amorphous InGaZnO4 of low density (5.24 g/cm³), O atom (bonded to 1 In and 2 Ga; 3.25 Å from the defect) at interstitial H (charge +1; as a hydroxyl; nearest metals Ga at 2.3 Å, Zn at 2.6 Å, Zn at 2.8 Å, Ga at 3.3 Å and In at 3.5 Å); LAK on r²SCAN geometries (remark: such values missed their lab check; a learned potential made the glass); ¹⁷O C_Q 4.13 MHz